Simulation summary

DFT (PBE) run on hexagonal Sc₆RuSb₂ (P6̄2m, no. 189) finished: density = 5.05 g/cm³, energy above competing phases = -12 meV/atom, cohesive energy = 4.78 eV/atom, states at Fermi level = 1.09 per eV per atom
r2SCAN meta-GGA run on baddeleyite-type niobium oxynitride finished: magnetic moment = 0.00 μB per atom
r2SCAN+rVV10 run on cubic KLi₃TiSe₄ (P4̄3m, no. 215) finished: formation energy = -1.38 eV per atom
r2SCAN+rVV10 run on orthorhombic RbSn₂F₅ (Imm2, no. 44) finished: calculated Kane energy of the transition across the least direct gap = 3.62 eV
HSE06 hybrid DFT run on rhombohedral NaLi₂Sb (R3m, no. 160) finished: calculated least direct gap = 1.78 eV
a learned potential, harmonic, on a structure that the potential relaxed and DFT didn't run on hexagonal LiAuTe (P6₃mc, no. 186), element: Te finished: lowest optical phonon at Γ (negative if imaginary) by a learned potential = 25 cm⁻¹, highest phonon at Γ without the LO shift by a learned potential = 255 cm⁻¹, lowest phonon among the waves that double the cell (negative if imaginary) by a learned potential = -9 cm⁻¹, most imaginary phonon (negative, or 0 if there is none) by a learned potential = -9 cm⁻¹, top of the phonon spectrum by a learned potential = 278 cm⁻¹
r2SCAN+rVV10 run on rocksalt thorium monophosphide finished: density = 8.72 g/cm³, energy above competing phases = -301 meV/atom, cohesive energy = 6.69 eV/atom, states at Fermi level = 0.59 per eV per atom; vs lab value: density = 8.81 g/cm³ (NaCl type, 298 K, P-deficient), cohesive energy = 1270 kJ/mol, or 6.581 eV per atom (heats of formation)
PBEsol, for the best-conducting or the mean polarisation run on Sr2MgCd2 (Immm), wavelength: 350, thickness: 10 (remark: above a zero of ε1 at 2.51 eV that is too damped to count) finished: energy of the lowest plasmon for the best-conducting or the mean polarisation = 8.10 eV
r2SCAN meta-GGA run on TiCu2Hg (Fm-3m) finished: volume = 14.6 Å³ per atom
r2SCAN meta-GGA run on tetragonal Li₇Cu₂Au₂Si₄ (P4̄2m, no. 111) finished: density = 5.61 g/cm³, energy above competing phases = 32 meV/atom, cohesive energy = 3.30 eV/atom, states at Fermi level = 0.26 per eV per atom
r2SCANh run on trigonal Li₂TcCl₆ (P3̄1m, no. 162) finished: largest atomic moment = 2.08 μB, magnetisation = 0.00 T, lead of parallel spins over the best other order = -12 meV per magnetic atom
r2SCAN meta-GGA run on Sr(ClO2)2 (Amm2) finished: calculated least direct gap = 2.18 eV